{"compound": "Si2GeO6", "space_group": "C2, #5", "method": "PBEsol", "mean Si–neighbor distance (4 nearest neighbors) [angstrom]": 1.628, "mean Ge–neighbor distance (4 nearest neighbors) [angstrom]": 1.741}
{"compound": "MgZn5O6", "space_group": "Cm, #8", "system": "substitutional N on the O site (site 5 of 6), 16.7% N-doped", "method": "PBE", "remark": "doubtful", "cell spin magnetic moment [Bohr magnetons]": 0.093, "largest local spin magnetic moment μ_spin [Bohr magnetons]": 0.052}
{"compound": "δ3-molybdenum mononitride", "system": "neutral vacant N site (site 2 of 2), supercell size: 32 atoms, chemical potential limit: Mo-rich", "method": "PET-MAD-S 1.6 (machine-learned potential)", "defect formation enthalpy ΔHf [eV]": 1.14}
{"compound": "Fe2O3 (diiron trioxide)", "space_group": "R-3c, #167", "system": "(0001) slab, t_film = 8.8 Å", "method": "r2SCAN", "net magnetization [μB/atom]": 0.96}
{"compound": "Pb2TiNbO6", "space_group": "P4/mmm", "system": "neutral H interstitial, 30-atom cell, from the pure elements", "method": "PBEsol", "defect formation enthalpy ΔHf [eV]": 1.14}
{"compound": "In3GaSeS3", "space_group": "Pm, #6", "method": "HSE06+D3(BJ)-ATM", "remark": "doubtful: it includes the strain energy of another functional's geometry", "In3GaSe4–In3GaS4 mixing energy (Pm endmembers as reference) [meV atom⁻¹]": 4.176}
{"compound": "InGaO3", "space_group": "R3c, #161", "system": "(11-20) slab, t_film = 10.5 Å", "method": "MACE-MPA-0 (machine-learned potential)", "surface formation energy [J/m^2]": 1.08}
{"compound": "In2B2AsP3", "space_group": "Fmm2, #42", "method": "PBE", "mean atomic volume [Å3/atom]": 18.7}